monoclinic CdHg₄Se₂STe₂ (space group Cm)
functional: B3LYP
energy of mixing from CdHg4Se3Te2 and CdHg4S3Te2 in the Cm structure: 2.879 meV/atom